Computed values

Q: What does r²SCAN give for ordered Ag2BiSbTe0.5Se3.5 (P2/m, monoclinic) (far pair)?
A: The shortest Te–Te distance is 5.586 Å.

Task: estimate the PBEsol result for the (100) surface plane of Nb6WRh (I4/mmm, tetragonal) (6.8 Å film).
Answer: calculated band-gap energy 0.00 eV

Q: What does HSE06 give for the (100) surface plane of Hf5NbIn2 (I4/mmm, tetragonal) (8.7 Å film) (remark: doubtful: it includes the strain energy of another functional's geometry)?
A: The specific surface energy is 1.75 J m⁻².

Task: estimate the r²SCAN+D3(BJ) result for a nanosheet of ordered Hf0.5Ti0.5SeTe (Cm, monoclinic) (3 layers).
Answer: cleaving energy 0.39 J m⁻²

Task: estimate the r²SCAN result for BaSrMgS2Br2 (Cmcm, orthorhombic) (remark: doubtful).
Answer: CBM effective mass 0.68 m_e

Q: What does LDA give for TiCuAl (I4mm)?
A: The N(E) within ~0.4 eV of EF is 0.724 states/eV per atom.

Q: What does r²SCANh give for a substitutional Sb impurity at the Te site (SbTe) (4-fold site) in Cs2Te3 (Immm, orthorhombic) (1 in 21) (remark: doubtful: the cells may differ in a second way, such as a distortion that only some of them made, so their differences needn't come from the stated change)?
A: The calculated widest DOS gap near the Fermi level EF is 1.003 eV and the calculated HOMO-LUMO gap is 1.003 eV.

Q: What does r²SCAN+rVV10 give for CoSeBr (Pmmn)?
A: The magnetization M is 0.02 μB/atom.

Task: estimate the r²SCAN+SOC result for a neutral vacancy on the N sublattice (VN) in TiTaAlN (P-6m2, hexagonal) (32-atom cell, from the pure elements) (remark: doubtful).
Answer: formation energy E_f 3.21 eV

Q: What does r²SCAN give for a neutral Ag antisite on the Cu site (AgCu) (site 2 of 3) in AgCu3Zn4 (P4/mmm, tetragonal) (32-atom cell)?
A: The N(E) within ~0.4 eV of EF is 0.237 states/eV per atom.

Q: What does LDA give for the (11-20) surface of Au2AgInSb (P3m1) (8.6 Å film) (remark: doubtful: it includes the strain energy of another functional's geometry)?
A: The specific surface energy is 0.70 J m⁻².

Task: estimate the MS0 result for a neutral As antisite on the Co site (AsCo) (12-fold site) in CrCo5As (P4/mmm, tetragonal) (28-atom cell) (remark: doubtful: the cells may be in different spin or electronic states, so their differences needn't come from the stated change).
Answer: N(E) within ~0.4 eV of EF 0.704 states/eV per atom, spin polarization around the Fermi energy 27.49 %, total magnetic moment per cell 10.47 μ_B and highest spin moment of any atom 1.553 μ_B

Q: What does HISS give for RuPtNi2Al4 (P4/mmm, tetragonal)?
A: The N(E) within ~0.4 eV of EF is 0.254 states/eV per atom.

Task: estimate the r²SCAN result for La2Pt2Ge3 (P21/m, monoclinic).
Answer: N(E) within ~0.4 eV of EF 0.389 states/eV per atom

Task: estimate the PBEsol result for a substitutional Si impurity at the Ga site (SiGa) in Ba2Pt5Ga4 (Fmmm, orthorhombic) (1 in 12).
Answer: N(E) within ~0.4 eV of EF 0.383 states/eV per atom

Task: estimate the PET-MAD-S 1.6 (machine-learned potential) result for AgCu2Al4 (I4mm, tetragonal).
Answer: compression modulus 98 GPa

Task: estimate the PBEsol result for the neutral Ca self-interstitial (Ca_i) in Ca3STe2 (P-3m1, trigonal) (24-atom cell) (remark: doubtful).
Answer: total magnetic moment per cell 0.191 μ_B and highest spin moment of any atom 0.027 μ_B

Task: estimate the HSE06 result for the (11-20) surface of Zr4GaSnC2 (P-6m2) (6.6 Å film) (remark: doubtful: it includes the strain energy of another functional's geometry).
Answer: specific surface energy 2.10 J m⁻²

Task: estimate the r²SCAN result for a (111)-cut slab of vanadium (about 8 Å thick, with W for the outermost V).
Answer: N(E) within ~0.2 eV of EF 1.049 states/eV per atom

Task: estimate the optPBE-vdW result for the (101) surface plane of CaTaIr (P4/nmm, tetragonal) (3.7 Å film) (remark: doubtful: it includes the strain energy of another functional's geometry).
Answer: specific surface energy 1.57 J m⁻²

Task: estimate the MEAM (force field) result for Co8Al (I4/mmm).
Answer: cell volume per atom 11.4 Å³/atom

Q: What does PET-OMat-S (machine-learned potential) give for a neutral vacancy on the Sn sublattice (VSn) in L12 Ni3Sn (Pm-3m, cubic) (32-atom cell, Sn-rich)?
A: The formation energy E_f is 3.25 eV.

Task: estimate the LMBJ result for Re substituting for Fe in Be4FeSi (F-43m) (1 in 8).
Answer: calculated widest DOS gap near the Fermi level EF 0.426 eV and calculated HOMO-LUMO gap 0.000 eV

Task: estimate the BEEF-vdW result for the (101) surface plane of Nb4VGa3 (I4/mcm, tetragonal) (4.4 Å film).
Answer: calculated band-gap energy 0.00 eV

Task: estimate the r²SCAN result for the (11-20) surface plane of ordered Sr0.5Ca0.5AuZn (P-3m1, trigonal) (11.3 Å film).
Answer: electron work function 3.33 eV

Task: estimate the r²SCAN result for a neutral O vacancy in SrZrTeO6 (P312) (27-atom cell).
Answer: average outward displacement of the defect's nearest neighbors 0.076 Å and greatest distance moved by any host atom 0.365 Å

Q: What does PET-MAD-S 1.6 (machine-learned potential) give for ordered Hf0.5Zr0.5NbN2 (P3m1, trigonal)?
A: The elastic tensor component C44 is 160.4 GPa, the Voigt-Reuss-Hill Poisson ratio ν_VRH is 0.206, the polycrystalline longitudinal sound velocity is 7.094 km s⁻¹, the aggregate shear-wave velocity VS is 4.318 km s⁻¹ and the θD^el is 634.7 K.

Task: estimate the PET-OMAD-S (machine-learned potential) result for Mg2Au2Ag3 (C2/m, monoclinic).
Answer: Hill-averaged shear modulus GH 35.14 GPa, polycrystalline Young's modulus (Hill) 94.23 GPa, Voigt-Reuss-Hill Poisson ratio ν_VRH 0.341, polycrystalline longitudinal sound velocity 3.684 km s⁻¹, aggregate shear-wave velocity VS 1.811 km s⁻¹ and θD^el 235.6 K

Q: What does HSE06 give for NaBaTa2O6 (C2/m, monoclinic)?
A: The N(E) within ~0.4 eV of EF is 0.151 states/eV per atom.

Q: What does HSE06 give for a substitutional In impurity at the Pd site (InPd) in Hf3Pd3Zn2 (P63/mcm, hexagonal) (1 in 12)?
A: The N(E) within ~0.4 eV of EF is 0.453 states/eV per atom.

Q: What does r²SCAN give for the (110) surface plane of LaYInGa (P4mm, tetragonal) (13.0 Å film)?
A: The N(E) within ~0.2 eV of EF is 0.689 states/eV per atom.

Task: estimate the HSE06 result for ZnCd3Hg2S4Se2 (P1).
Answer: E_form -0.60 eV per atom